ωB97X-D3(BJ) gives gaseous Rh(acac)(C2H4)2⁻ (doublet, anion of: (acetylacetonato)bis(ethylene)rhodium) a smallest rhodium–oxygen internuclear separation (central atom to ligand) of 2.217 Å, a longest Rh–O distance from the central atom to a ligand of 2.338 Å, a smallest rhodium–carbon internuclear separation (central atom to ligand) of 2.095 Å, a longest Rh–C distance from the central atom to a ligand of 2.119 Å, a C2H4-Rh-C2H4 angle of 133 degrees and a smallest C2H4-Rh-O angle of 93 degrees.
ωB97X-D3(BJ) gives gaseous Rh(acac)2⁺ (singlet, cation of: bis(acetylacetonato)rhodium) (remark: a ground state's spin is unsure) a smallest rhodium–oxygen internuclear separation (central atom to ligand) of 1.895 Å, a longest Rh–O distance from the central atom to a ligand of 1.968 Å, a min ∠O-Rh-O of 90 ° and a largest ∠O–Rh–O of 171 °.
ωB97X-D3(BJ) predicts that gaseous Rh(acac)3⁻ (doublet, anion of: tris(acetylacetonato)rhodium) has a smallest rhodium–oxygen internuclear separation (central atom to ligand) of 2.045 Å, a longest Rh–O distance from the central atom to a ligand of 2.383 Å, a min ∠O-Rh-O of 87 ° and a largest ∠O–Rh–O of 179 °.
ωB97X-D3(BJ) gives gaseous RhO(OH)2⁺ (triplet, cation of: dihydroxooxorhodium) (remark: a ground state's spin is unsure) a smallest rhodium–oxygen internuclear separation (central atom to ligand) of 1.667 Å, a longest Rh–O distance from the central atom to a ligand of 1.800 Å, a min ∠O-Rh-O of 119 ° and a largest ∠O–Rh–O of 120 °.
ωB97X-D3(BJ) gives gaseous Rh(OAc)2⁺ (singlet, cation of: bis(acetato)rhodium) (remark: a ground state's spin is unsure) a smallest rhodium–oxygen internuclear separation (central atom to ligand) of 1.928 Å, a longest Rh–O distance from the central atom to a ligand of 2.021 Å, a min ∠O-Rh-O of 65 ° and a largest ∠O–Rh–O of 169 °.